DFT results

formula	space group	theory	wavelength (dip in reflectance) [nm]	reflectance (dip in reflectance) [%]
AgCu4Sr2Sb3	P-4m2, tetragonal	r²SCAN	530	40
GaZn4Ba5	P4/mmm, tetragonal	r²SCAN	670	56
Sn7Ir3Ca	R-3c, rhombohedral	r²SCAN	560	49
Sc4GeCAs	I4mm, tetragonal	r²SCAN	720	37
BiTi2S	R3m, rhombohedral	r²SCAN	410	47
Ca4Ag2Au	R-3m	r²SCAN	480	42
ScMoB3	Cmcm	r²SCAN	400	42
PtSrGe3	I4mm, tetragonal	r²SCAN	520	47